Computed values

We ran GGA-PBEsol on the band of the symmetric Mo-O stretch of O bonded to two Al and Mo (mixed with the skeletal bend at Al bonded to six O; bend of OH bonded to two Al; one mode per cell) at the reacting site before the step O-H* + (O)2MoF4* → (O)3MoF3* + HF (earlier: MoF6 binds at O-H and loses F as HF, then the grafted group loses F as HF to another O-H) on hydroxylated α-Al2O3(0001) with a bridging OH density of 15.3 nm⁻² (1.4 nm² per periodic cell) (remark: not checked against measurements) and found that its infrared intensity (per cell, field normal to the surface) is 88 km/mol.
We ran GGA-PBEsol on the band of the O-H stretch of weakly hydrogen-bonded OH bonded to Si (the lower in wavenumber of 2 such; 4 modes per cell) at the reacting site after the step O-MoOCl3* + NH3 → O-MoOCl2(NH2)* + HCl (earlier: MoOCl4 binds at O-H and loses Cl as HCl) on alpha-cristobalite SiO2 (101) surface carrying 4.9 × 10¹⁴ single silanols/cm² (1.6 nm² per periodic cell) (remark: not checked against measurements; the product may have lower forms) and found that its infrared intensity (per cell, field normal to the surface) is 230 km/mol.
We ran GGA-PBEsol on the band of the rock of CH3 bonded to C (mixed with the rock of CH3 bonded to N; rock of CH2 bonded to C and N; the higher in wavenumber of 2 such; one mode per cell) at the reacting site after the step Hf(NEtMe)4 → Hf(NEtMe)3* + NEtMe* on bare buckled-dimer Si(100)-p(2×2) surface (1.2 nm² per periodic cell) (remark: not checked against measurements; the product may have lower forms) and found that its infrared intensity (per cell, field normal to the surface) is 3.6 km/mol.
When the band of the antisymmetric Si-N stretch of NH bonded to two Si (one mode per cell) at the reacting site after the step N-H* + HfBr4 → N-HfBr3* + HBr on β-Si3N4(0001) with 6.0 NH2 and 6.0 NH per nm² (1.5 nm² cell) is calculated with r2SCAN+rVV10 (remark: not checked against measurements; the product may have lower forms), the infrared intensity (per cell, field normal to the surface) is 6.5 km/mol.
When the band of the O-H stretch of OH bonded to Hf (one mode per cell) at the reacting site before the step O-H* + AlMe3 → O-AlMe2* + CH4 on hydroxylated (-111)-oriented monoclinic HfO2 surface with 2.3 × 10¹⁴ terminal and 2.3 × 10¹⁴ bridging OH per cm² (1.3 nm² per periodic cell) is calculated with r2SCAN+rVV10 (remark: not checked against measurements), the infrared intensity (per cell, field normal to the surface) is 13 km/mol.
When the band of the antisymmetric deformation of CH3 bonded to C (mixed with the umbrella of CH3 bonded to C; the 3rd highest in wavenumber of 3 such; one mode per cell) at the reacting site after the step Cu(acac)2 → Cu(acac)* + acac* on clean (0001) surface of ruthenium (1.0 nm² per periodic cell) is calculated with r2SCAN+rVV10 (remark: not checked against measurements; the product may have lower forms), the infrared intensity (per cell, field normal to the surface) is 1.8 km/mol.
When the band of the torsion of OH bonded to Ga (mixed with the skeletal bend at Si bonded to four O; Ga-O stretch of O bonded to Ga and Si; 2 modes per cell) at the reacting site after the step O-H* + Si(OEt)4 → O-Si(OEt)3* + EtOH on amorphous InGaZnO4 with 6.9 OH per nm² (1.2 nm² cell) is calculated with r2SCAN+rVV10 (remark: not checked against measurements; one small patch, and a learned potential made the glass; the product may have lower forms), the infrared intensity (per cell, field normal to the surface) is 13 km/mol.